Calculated properties

HSE06@PBE run on CdGeCl6 in R3, no. 146, 2D sheet, 1 layer thick finished: calculated direct band gap = 3.894 eV
HSE06@PBE run on CuPt-ordered GaP0.5As0.5 finished: calculated direct band gap = 1.781 eV; vs experiment: GaP0.5As0.5 (alloy, F-43m): smallest direct gap 2.04 eV (polycrystal, 1e+17 carriers per cm³, 300 K, electroreflectance)